Calculated properties

We ran BEEF-vdW on AlCu4Rh (P4/mmm) and found that its N(E) within ~0.2 eV of EF is 0.537 states/eV per atom.
When InMoZr2 (P4/mmm) is calculated with DFT (LDA), the N(E) within ~0.2 eV of EF is 0.613 states/eV per atom and the mean Fermi speed is 3.878 10⁵ m/s.
We ran rVV10 on In2S3Sb2Te3 (R-3m) (in the Bi2Sb2S3Te3 lattice) (remark: doubtful) and found that its N(E) within ~0.2 eV of EF is 0.339 states/eV per atom.
We ran rev-vdW-DF2 on AlBa2O6Ru (Fm-3m) (+4.5% [110]/[001] shear strain) (remark: not the ground state) and found that its N(E) within ~0.2 eV of EF is 0.249 states/eV per atom, its near-EF spin polarization is 45.00 % and its max. atomic spin moment ms is 1.707 Bohr magnetons.
When AgHf2Mo (P4/mmm) is calculated with DFT-HSE06, the N(E) within ~0.2 eV of EF is 0.638 states/eV per atom and the mean Fermi speed is 4.690 10⁵ m/s.
When Ge3S5Se (P3m1) (in the Pt3SeS5 lattice) is calculated with SG4, the N(E) within ~0.2 eV of EF is 0.136 states/eV per atom.
We ran DFT-r2SCAN on InV3 (Pm-3n) (in the Ta3In lattice) and found that its N(E) within ~0.2 eV of EF is 1.278 states/eV per atom, its near-EF spin polarization is -11.03 % and its max. atomic spin moment ms is 0.904 Bohr magnetons.
When As3CdMgSbSn2 (Cm) is calculated with DFT-PBEsol, the N(E) within ~0.2 eV of EF is 0.081 states/eV per atom.
We ran vdW-DF3-opt1 on bcc Ta and found that its N(E) within ~0.2 eV of EF is 1.344 states/eV per atom and its mean Fermi speed is 6.062 10⁵ m/s.
When A15 GaV3 is calculated with DFT-PBEsol, the N(E) within ~0.2 eV of EF is 1.821 states/eV per atom.
When PdNi4AlP (P4/mmm) is calculated with vdW-DF3-opt1, the N(E) within ~0.2 eV of EF is 0.188 states/eV per atom.
We ran DFT-PBEsol on CaGaGeRh2 (I4mm) and found that its N(E) within ~0.2 eV of EF is 0.412 states/eV per atom, its Voigt–Reuss–Hill shear modulus is 50.31 GPa, its E_Hill is 131.0 GPa, its stiffness matrix element C11 is 169.3 GPa, its stiffness matrix element C12 is 85.04 GPa and its stiffness matrix element C13 is 79.68 GPa.
When PtSe2 (R-3m) (under 2 GPa) is calculated with rVV10, the N(E) within ~0.2 eV of EF is 0.134 states/eV per atom.
We ran DFT-HSE06 on Al3GaNb2 (R-3m) (in the Hf2GaAl3 lattice) and found that its N(E) within ~0.2 eV of EF is 0.524 states/eV per atom.
When Al2As2InN (Cm) (under 8 GPa) is calculated with DFT (LDA), the N(E) within ~0.2 eV of EF is 0.087 states/eV per atom.
We ran DFT (LDA) on Ta2Se3 (P21/m) (-3% biaxial strain in the (010) plane) and found that its N(E) within ~0.2 eV of EF is 0.395 states/eV per atom, its E_strain is 24.99 meV atom⁻¹ and its average in-plane stress (tensile positive) is -7.111 GPa.